Calculated properties

Formula	Space group	System	Functional	Remark	Change in relaxed ideal work of fracture per Li atom (energy at the new surface minus that in the bulk, negative if embrittling) [eV]	Relaxed (W<sub>sep</sub> − W<sub>sep</sub>,pure)/W<sub>sep</sub>,pure [%]	Relaxed work of separation W<sub>sep</sub> (both surfaces combined) [J/m2]
GaN	P6<sub>3</sub>mc, no. 186	cleavage along a (10-10) plane decorated with Li interstitials, wurtzite-type, 1 Li per 4 planar primitive cells (1.51 at./nm²), electrically neutral cell, fracture through the 1.84 Å gap between atomic planes, Ga and N in the outermost layer of each face	HSE06 on r2SCAN geometries	not checked against measurements	-3.01	-20.3	2.85